Q: What does PBEsol give for a neutral Si vacancy (site 4 of 5) in GeSi5N8 (space group Pm) (28-atom cell, from the pure elements) (remark: doubtful)?
A: The defect formation enthalpy ΔHf is 11.66 eV.

Q: What does PBEsol give for a neutral Si vacancy (next to 1 Ge and 3 Si) in GeSi3 (space group Amm2) (under +0.75% of biaxial strain in the (11-20) plane, 32-atom cell, Si-rich)?
A: The defect formation enthalpy ΔHf is 2.52 eV.